At the vdW-DF2 level, dimethylaminosilane on a bare TaC(100) slab (coverage 0.78 per nm², intact) shows a shortest bond length between an Si atom of the adsorbate and an C atom of the surface of 1.84 Å.